Calculations on O interstitial near the interface of SiO$_2$ on Si(001) at +1.5% biaxial strain (8.3 Å into the Si from interface 1, bonded to 2 Si at charge 0) with HSE06 (remark: one site in one model; shallow levels aren't counted) yield a defect charge stable across the Si bandgap of 0.00 e.
With HSE06, we obtain for Si on Al's site near the interface of Al2O3 on Si(001) (Si(001)/a-Al$_2$O$_3$, lower interface (#2), 2.5 Å into the Al$_2$O$_3$, bonded to 4 O) (remark: one site in one model; shallow levels aren't counted; includes a wider rearrangement of the stack) a defect charge stable across the Si bandgap of 1 e.
Calculations on substitutional B on the Si site near the Si(001) surface covered with Si$_4$O$_5$N$_2$ (at a depth of 1.5 Å in amorphous Si$_4$O$_5$N$_2$ from interface 2, with 1 N and 3 O nearest neighbors) with r2SCAN (remark: one site in one model; shallow levels aren't counted) yield a defect charge stable across the Si bandgap of -1 e.
With r2SCAN, we obtain for an interfacial N-vacancy–OH complex at the Si$_3$N$_4$/Si(001) heterojunction (z = 0.1 Å into Si, with z = 0 at interface 1) (remark: one site in one model; shallow levels aren't counted; the passivant doesn't stay bonded at the defect) a defect charge stable across the Si bandgap of 0.00 e.